Computed values

According to r²SCAN+rVV10, C₁₃H₁₀BrN₃O₃ [P-1] has a 2p orbital population per C atom (occupied states) of 2.6, a normalized first moment of the occupied C 2p projected density of states about the VBM of -5.09 eV, a 1s orbital population per H atom (occupied states) of 0.7, a normalized first moment of the occupied H 1s projected density of states about the VBM of -5.66 eV, a 2p orbital population per O atom (occupied states) of 4.5 and a normalized first moment of the occupied O 2p projected density of states about the VBM of -3.50 eV. At the DFT (r2SCAN) level, Ga2 Nd3 Ni6 [Im-3m] shows a Nd 5d partial density of states at the Fermi level per eV per Nd atom of 0.90, a Ni 3d partial density of states at the Fermi level per eV per Ni atom of 0.49, a Ga 4s partial density of states at the Fermi level per eV per Ga atom of 0.034 and a Ga 4p partial density of states at the Fermi level per eV per Ga atom of 0.82. According to hybrid DFT (HSE06), Cd2 Cs2 O4 Sr1 [C2/m] has a theoretical band gap E_g of 2.81 eV. According to DFT (r2SCAN), Ge1 Si3 Ti2 [Pmmn] has a volume-normalised absorption cross-section of a small spherical particle in water over 400–700 nm of 9.1 μm²/μm³ and a volume-normalised absorption cross-section of a small spherical particle in water over 700–1350 nm of 3.8 μm²/μm³. At the DFT (r2SCAN) level, B2 In1 Nb3 [P6₃/mmc] shows an In-site V_zz of -20.4 ×10²¹ V/m², a quadrupole asymmetry parameter for indium of 0.00, a magnitude of the In quadrupole coupling constant of 381 MHz, a highest-frequency In NQR line of 63.5 MHz, a B-site V_zz of 0.22 ×10²¹ V/m² and a quadrupole asymmetry parameter for boron of 0.00. According to DFT (r2SCAN), Nd1 O1 Sb1 Zn1 [P4/nmm] has a hole effective mass m_h* in the (001) plane of 0.24 m_e and a m_h* along c of 2.0 m_e. According to r²SCAN+U, CoIn2NpO8 [C2/m] has a 6d orbital population per Np atom (occupied states) of 1.7, a normalized first moment of the occupied Np 6d projected density of states about the VBM of -4.26 eV, a 5f orbital population per Np atom (occupied states) of 3.5, a normalized first moment of the occupied Np 5f projected density of states about the VBM of -2.74 eV, a 2p orbital population per O atom (occupied states) of 4.7 and a normalized first moment of the occupied O 2p projected density of states about the VBM of -2.73 eV. According to DFT (r2SCAN), Ca2 F8 Pb1 [C2/m] has a 6s orbital population per Pb atom (occupied states) of 0.8, a normalized first moment of the occupied Pb 6s projected density of states about the VBM of -6.56 eV, a 6p orbital population per Pb atom (occupied states) of 0.6, a normalized first moment of the occupied Pb 6p projected density of states about the VBM of -3.39 eV, a 2p orbital population per F atom (occupied states) of 5.7 and a normalized first moment of the occupied F 2p projected density of states about the VBM of -1.57 eV. At the DFT (r2SCAN) level, Ag1 Lu1 Se2 [P-3m1] shows an Ag-site V_zz of 0.22 ×10²¹ V/m², a quadrupole asymmetry parameter for silver of 0.00, a Lu-site V_zz of -0.82 ×10²¹ V/m², a quadrupole asymmetry parameter for lutetium of 0.00, a magnitude of the Lu quadrupole coupling constant of 69.1 MHz and a highest-frequency Lu NQR line of 14.8 MHz. According to r²SCAN+rVV10, C₂H₁₀MgN₈O₄ [P2₁/c] has a 1s orbital population per H atom (occupied states) of 0.4 and a normalized first moment of the occupied H 1s projected density of states about the VBM of -5.95 eV. Experimentally, F4 Xe1 (P21/c) has a density of 4.04 g/cm³ (monoclinic, X-ray diffraction) and a formation enthalpy of -261.5 kJ/mol (solid, 298 K). At the r²SCAN+rVV10 level, F4 Xe1 [P2₁/c] shows a ΔE_hull of 0.0 meV per atom, a crystal binding energy relative to isolated atoms of 1.48 eV per atom, a crystallographic density D_x of 4.40 g/cm³ and a formation energy with SOC of -0.781 eV per atom. At the DFT (r2SCAN) level, Ca1 La4 Y2 [R-3m] shows an average partial charge on lanthanum by Bader partitioning of -0.19 e and an average partial charge on yttrium by Bader partitioning of 0.16 e. At the DFT (r2SCAN) level, Al3 Cu1 Sc3 Si2 [P-62m] shows an unscreened intraband plasma energy of 3.59 eV, a minimum principal-axis bare plasma energy ħω_p,min of 2.67 eV, an energy of the lowest plasmon mode of 15.96 eV, a solar absorptance of an opaque sample of 45 %, a daylight transmission at 10 nm thickness of 20 % and an energy width ΔE of the hyperbolic window of 0.00 eV. According to r²SCAN+U, Fe1 O24 P6 Ti3 [R3] has a theoretical band gap E_g of 0.09 eV. At the DFT (r2SCAN) level, the 119Sn Mössbauer spectrum of Li2AuSn [F-43m] shows a δ(Sn) relative to CaSnO₃ or SnO₂ of 1.79 mm/s and a quadrupole splitting ΔE_Q of Sn of 0.00 mm/s. According to DFT (r2SCAN), hexagonal Laves phase GdOs₂ has a logarithmic derivative of the magnetic moment with respect to volume of 0.38 and a bulk modulus (K) of 216 GPa. According to r²SCAN+rVV10 shifted to the HSE06 gap, Mn1 O8 Pt3 [R-3m] has a n_o(589 nm) of 3.06 and a n (E ∥ c, λ = 589 nm) of 2.29. At the DFT (r2SCAN) level, Al1 F6 Li1 Sr1 [P2₁/c] shows an elastic modulus c46 of 8.9 GPa. According to DFT (r2SCAN), P1 Rh1 Se1 [Pmn2₁] has a band gap E_g neglecting spin-orbit coupling (r2SCAN) of 0.11 eV. According to r²SCAN+rVV10 shifted to the HSE06 gap, C₁₈H₁₀Cd₂N₄O₁₂ [C2/m] has a refractive index extrapolated to infinite wavelength of 2.03, a high-frequency relative permittivity of 4.10, a refractive index n (λ = 589 nm) of 2.32, a Δn(λ → ∞) of 0.449, a Δn at 589 nm of 0.792 and a direct absorption onset at α = 1 μm⁻¹ of 2.58 eV. At the DFT (r2SCAN) level, Ce4 S22 Tm11 [C2/m] shows an average Bader volume of Ce of 19.9 Å^3, an average Bader volume of Tm of 14.5 Å^3 and an average Bader volume of S of 28.2 Å^3. According to DFT (r2SCAN), antiperovskite Tm₃InN has a reflectance at a wavelength of 450 nm of 47 %, a reflectance at a wavelength of 550 nm of 52 %, a reflectance at a wavelength of 633 nm of 54 % and a reflectance at a wavelength of 650 nm of 53 %. At the DFT (r2SCAN) level, TiPt5Al [P4/mmm] shows a volume of 15.6 Å^3/atom. According to DFT (r2SCAN), Mn3 Ni4 Sn1 [R-3m] (remark: metallic, and in good metals electrons carry most of the heat) has a ratio of bulk modulus to shear modulus of 2.83, a longitudinal speed of sound of 5.18 km s⁻¹, a transverse elastic wave velocity v_t of 2.54 km s⁻¹, an average speed of sound of 2.85 km s⁻¹, a characteristic Debye temperature Θ of 360 K and an amorphous limit of the lattice thermal conductivity of 1.0 W/m-K.